When monoclinic ordered Ba$_{0.5}$Sr$_{0.5}$AlGeN$_3$ in P2$_1$ is calculated with HSE06 hybrid DFT, the ΔE$_f$ is -0.87 eV per atom.
When monoclinic BiCsPd in P2$_1$/m is calculated with rev-vdW-DF2, the ΔE$_f$ is -0.35 eV per atom.
We ran r²SCAN+D4 on rhombohedral Bi$_2$C$_2$Zr$_3$ in R$\bar{3}$m and found that its ΔE$_f$ is -0.80 eV per atom.
We ran HSEsol on monoclinic Ag$_4$Cd$_8$IIn$_3$MgSe$_{15}$ in Pm and found that its ΔE$_f$ is -0.66 eV per atom.
When monoclinic Hf$_{13}$N$_{12}$Te$_{12}$ in P2/m is calculated with r2SCAN meta-GGA, the ΔE$_f$ is -1.37 eV per atom.
When monoclinic ordered Sn$_{0.25}$Ge$_{0.5}$Si$_{0.25}$ in C2/c is calculated with r2SCAN meta-GGA, the ΔE$_f$ is 0.08 eV per atom.
We ran r2SCAN meta-GGA on hexagonal Er$_2$IrOs$_3$ in P6$_3$/mmc and found that its ΔE$_f$ is -0.55 eV per atom.
When Cs2CuInBi2 in Ibam is calculated with r²SCAN+rVV10, the ΔE$_f$ is -0.28 eV per atom.